Calculations on Zr2Ti2SiGe (space group Imma) with LDA (remark: doubtful: it includes the strain energy of another functional's geometry) yield an enthalpy of mixing ΔH<sub>mix</sub> from the P4/nmm end members ZrTiSi and ZrTiGe of 0.266 meV/atom.